First-principles data

At the DFT-r2SCAN level, monoclinic ordered PtSi$_{0.75}$Ge$_{0.25}$ (Pm, monoclinic) (-3% uniaxial strain along [001], other dimensions held) shows a calculated E$_{gap}$ of 0.00 eV.